Computed values

Q: What does DFT-r2SCAN give for SrNb2 (P21/m)?
A: The formation energy is 0.07 eV/atom.

Q: What does r2SCAN+rVV10 give for ScVWO7 (P-1)?
A: The formation energy is -2.81 eV/atom.

Q: What does r2SCAN+rVV10 give for CdPbAs8 (P-1)?
A: The formation energy is -0.01 eV/atom.

Task: estimate the r2SCAN+rVV10 result for MgPd5P4 (P4/mbm).
Answer: formation energy -0.53 eV/atom

Task: estimate the DFT-HSE06 result for schafarzikite-type CoSb2O4.
Answer: formation energy -1.36 eV/atom

Task: estimate the r2SCAN+U result for FeInO3 (P63/mmc).
Answer: formation energy -1.79 eV/atom

Task: estimate the r2SCAN+rVV10 result for Sc2GeSe5 (P-1).
Answer: formation energy -1.27 eV/atom

Q: What does DFT-r2SCAN give for Zn3Mo2N4 (P3m1)?
A: The formation energy is -0.37 eV/atom.